Simulation summary

1. In3GaCdZnO8 (R3m): AM05 (remark: doubtful) hole mass (harmonic mean over directions) 1.596 m_e
2. Sn7C (Cm): r2SCAN formation energy 0.44 eV per atom